Simulation summary

Calculations on SiGeO4 [Pnc2] with PBEsol+D3(BJ) (remark: doubtful: it includes the strain energy of another functional's geometry) yield a mixing enthalpy with respect to Pbcn GeO2 and Pbcn SiO2 of 20.39 meV per atom.